{"formula": "interstitial H in a-InGaZnO4 cooled at a rate of 3 K ps⁻¹", "case": "averaged over samples", "xc": "r2SCAN + transition-state theory", "remark": "a learned potential made the glass; the activation energy is too high, to judge by measurements", "log10 of the defect diffusion coefficient in cm²/s for charge state +1 at 100 °C": -17.4, "log10 of the defect diffusion coefficient in cm²/s for charge state +1 at 200 °C": -14.0, "log10 of the defect diffusion coefficient in cm²/s for charge state +1 at 300 °C": -11.8, "log10 of the defect diffusion coefficient in cm²/s for charge state +1 at 400 °C": -10.2}